Computed values

Compound	Symmetry	System	Method	Remark	Result
Ag3InTiSe4	P-43m	-	WC	-	computed band-gap energy 1.2 eV
Zr3Ta4C7	Cm	-	DFT-r2SCAN	-	near-Fermi-level density of states (DOS, window half-width ≈ 0.4 eV) 0.258 states/eV per atom
SnGe2Si4	R3m	point defect V_Si^× (site 2 of 8), 42-atom cell, from the pure elements	r2SCAN+SOC	doubtful: it includes the strain energy of another functional's geometry	formation enthalpy 1.4 eV
Ti6TaSiC4	P-6m2	point defect Nb_Ta, 1 in 4	DFT-PBEsol	-	near-Fermi-level density of states (DOS, window half-width ≈ 0.4 eV) 0.449 states/eV per atom
BaSrGe3(001) surface	Cmcm	8.4 Å film	r2SCAN+SOC	-	near-Fermi-level density of states (DOS, window half-width ≈ 0.2 eV) 0.381 states/eV per atom
Hf2TiIrO8(010) surface	Cmm2	10.1 Å film	DFT-r2SCAN	-	near-Fermi-level density of states (DOS, window half-width ≈ 0.2 eV) 0.172 states/eV per atom; spin polarization around the Fermi energy -97.07 %; largest local magnetic moment (spin contribution) 0.685 μ_B
Cs2SrSn2Se4	C2/m	neutral Sn-on-Se antisite (7-fold site), 27-atom cell, from the pure elements	DFT (LDA)	doubtful: it includes the strain energy of another functional's geometry	formation enthalpy 3.3 eV
Cr3Fe3GeAs2	P-62m	-	DFT-PBEsol	-	mean atomic volume 12 Å³/atom
MoSi3C4	Pmm2	point defect V_Mo^×, 32-atom cell, from the pure elements	DFT-PBEsol	-	formation enthalpy 2.6 eV
LaIrAl	Pnma	point defect V_Ir^×, 24-atom cell, from the pure elements	r2SCAN+SOC	doubtful: it includes the strain energy of another functional's geometry	formation enthalpy 2.1 eV
TaRhCu2	I-4m2	point defect Rh_Ta^×, 36-atom cell	DFT-HSE06	-	near-Fermi-level density of states (DOS, window half-width ≈ 0.4 eV) 0.331 states/eV per atom
Hf3S4Te2	P3m1	neutral Hf vacancy (site 2 of 3), 36-atom cell, from the pure elements	PET-OMAD-S (machine-learned potential)	doubtful: it includes the strain energy of another functional's geometry	formation enthalpy 6.9 eV